| Crystal | Symmetry | System | Theory | Calculated E_gap [eV] |
|---|---|---|---|---|
| orthorhombic Mo2AlRh | Cmmm | - | PBEsol | 0.00 |
| monoclinic La2Ag3Zn | Cm | - | PBEsol | 0.00 |
| tetragonal cesium azide | P4/mmm | - | WC | 3.84 |
| tetragonal Co2PtNi | I4/mmm | (100) biaxial strain, ε = -2% | HSE06 | 0.00 |